MS2 run on MoW6 [R-3, no. 148] finished: density of states within about 0.2 eV of the Fermi energy = 0.444 states/eV per atom
PET-OMat-S (machine-learned potential) run on V2EuLaO8 [I-4m2, no. 119] finished: incompressibility = 97 GPa
r2SCAN run on InAu2Sc, thin film exposing the (110) face, approximately 7 Å thick (remark: doubtful) finished: density of states within about 0.2 eV of the Fermi energy = 0.594 states/eV per atom
SevenNet-0 (machine-learned potential) run on SnMg3 [Pm-3m, no. 221], Mg(Sn)^× center, 32-atom supercell, Sn-rich conditions finished: defect formation enthalpy ΔH_f = 0.76 eV
r²SCAN+SOC run on ZrS [P63/mmc, no. 194], (10-10) surface plane, thickness t = 11.6 Å finished: work function Φ = 3.60 eV
SCAN run on Zr3Hf3O2 [P321, no. 150] finished: density of states within about 0.4 eV of the Fermi energy = 0.567 states/eV per atom
SCAN run on Ge3C [P3m1, no. 156] finished: density of states within about 0.4 eV of the Fermi energy = 0.182 states/eV per atom
PBE run on VNb5N3 [Cm, no. 8], (0 1 0) surface plane, thickness t = 4.6 Å finished: average nearest-neighbor distance = 2.021 Å, separation of the film's two opposite outermost atomic planes = 2.937 Å, shortest interatomic distance = 1.984 Å
r2SCAN run on Ti2SrBaO6 [P4mm, no. 99], N(O) center (site 4 of 4), with 8.33% nitrogen finished: lattice parameter a = 3.961 Å, c-axis lattice parameter = 7.975 Å, average bond length at the dopant site (2 nearest neighbors) = 1.957 Å, relative change in volume per atom = 0.561 %
PBEsol run on AlInO3 [R32, no. 155], Si(In) center, 1 of 8 replaced (remark: doubtful) finished: substitution energy E_sub = -1.29 eV
PBE run on PbO [Pmn21, no. 31] (remark: doubtful: it includes the strain energy of another functional's geometry) finished: enthalpy of formation = -1.06 eV atom⁻¹ [experiment: PbO (phase not stated): formation enthalpy -217 kJ/mol (298 K)]
r2SCAN run on Cu2NiCo [Pmmm, no. 47], (1 1 0) surface plane, thickness t = 4.1 Å finished: magnetization M = 0.64 μ_B/atom
PBE+D3(BJ) run on Td-IrTaTe4, ultrathin sheet, number of layers: 2 finished: energy of cleavage = 0.62 J/m²
PBE run on ZrGeO4 [P4/nbm], neutral F interstitial, 24-atom cell (remark: doubtful: the moment doesn't fit the electron count, so bands are partly filled on this k-mesh) finished: calculated widest band gap in the vicinity of the Fermi level = 3.490 eV, calculated HOMO-LUMO gap = 0.000 eV
PET-OMAD-S (machine-learned potential) run on Pt3Li2B [P4332, no. 212], (0 0 1) surface plane, thickness t = 5.1 Å finished: γ_surf = 1.69 J/m²
PET-OMat-S (machine-learned potential) run on FeI3 [P-31m, no. 162], V(Fe)^× center, 24-atom supercell, Fe-rich conditions (remark: doubtful: it includes the strain energy of another functional's geometry) finished: defect formation enthalpy ΔH_f = 0.71 eV